1. gas-phase reaction WCl5(NHMe2) → WCl5 + HNMe2: a collision-limit estimate on r2SCAN-D4//PBE0-D3(BJ) (remark: not checked against measurements; spin-orbit coupling is treated only roughly) upper bound on log10(k∞/s⁻¹) at 200 °C 5.3, upper bound on log10(k∞/s⁻¹) at 300 °C 7.5, upper bound on log10(k∞/s⁻¹) at 400 °C 9.1
2. glassy SiO_x at x = 1.75 (Si40O70 structural model), one H2 molecule, at one cell's bottleneck, in a ring of 7 Si and 5 O atoms, centred 1.91 Å from the nearest atom of the undisturbed glass, closest contact H to O 2.19 Å: transition-state theory on r2SCAN+rVV10 (remark: not checked against measurements; the glass is a bond-switching model; uncertain by an order of magnitude or more; a real film may be far more permeable) log10 of that cell's dilute-gas permeability in mol/(m s Pa) at 25 °C -23.9, log10 of that cell's dilute-gas permeability in mol/(m s Pa) at 200 °C -19.9, log10 of that cell's dilute-gas permeability in mol/(m s Pa) at 400 °C -17.9, log10 of that cell's dilute-gas permeability in mol/(m s Pa) at 900 °C -15.7
3. a stack of Si4O5N2 on Si(001), interface 2: TASK (remark: one small model of the interface; the same calculation in HSE06 missed its lab check) valence band offset, E_VBM(Si) − E_VBM(a-Si4O5N2) 2.14 eV, conduction band minimum of amorphous Si4O5N2 relative to the Si conduction band minimum 3.48 eV
4. the 180° domain wall on (21-30) in wurtzite GaN, an IDB* with a kink every 2½ cells, whose step moves those kinks, at -3% biaxial strain across the polar axis: HSE06 on r2SCAN+rVV10 geometries (remark: not checked against measurements) domain-wall energy 419 mJ/m², domain-wall migration barrier per unit area 267.4 mJ/m²
5. clean Ge(100)-p(2×2) with buckled dimers, C atom (in C2H6In; bonded to 3 H and In; one of 2 alike) of reacted InMe3 (split into C2H6In (on Ge) and CH3 (on Ge)), coverage 0.78 per nm²: HSE06 ΔSCF on r2SCAN+rVV10 geometries (remark: not checked against measurements; other products may be lower) C 1s XPS chemical shift vs. gas-phase In(CH3)3 (C bonded to 3 H and In) -0.91 eV
6. formation of neutral F and a weakly bound [BF2(thf)]⁻ fragment cluster by DEA to BF3(thf) in the gas phase, thf: tetrahydrofuran: ωB97M-V//ωB97X-D3(BJ) (remark: not checked against measurements) thermodynamic threshold energy at 0 K 6.49 eV
7. equilibrium in water between reactants [VO(O2)(H2O)4]⁺ + H2O2 and products [VO(H2O2)(O2)(H2O)3]⁺ + H2O, ligand, in any protonation state: peroxide: r2SCAN-D4/SMD//B3LYP-D4 with no outer waters (remark: not checked against measurements, and ωB97M-V/SMD's mean absolute error on binding constants is 8.1 log units) decimal logarithm of the equilibrium constant K at 25 °C -4.0
8. Mo (Im-3m), kink in the step along [1-11] on the (110) surface, unreconstructed, from the vicinal (17 14 -5) surface with kinks 11.7 Å apart and terraces 9.1 Å wide, for the Mo atom with 7 neighbours within 3.25 Å: DFT-PBEsol outward displacement from the bulk position normal to the vicinal surface -0.24 angstrom, average change from bulk in the lengths of bonds to neighboring atoms -4.3 %, mean energy of the filled d states (E_F set to zero) -2.10 eV